DFT results

At the DFT-r2SCAN level, ZrTi2N4 in C2/c shows a net moment of 0.00 μB/atom. At the DFT-HSE06 level, Ni3IrO6 in R3 shows a volume of 10.0 Å³/atom. According to DFT-r2SCAN, BaYGe2 in Pmmn has a volume of 32.5 Å³/atom. At the r²SCAN+rVV10 level, LaAlSiS5 in C2/c shows a volume of 21.1 Å³/atom.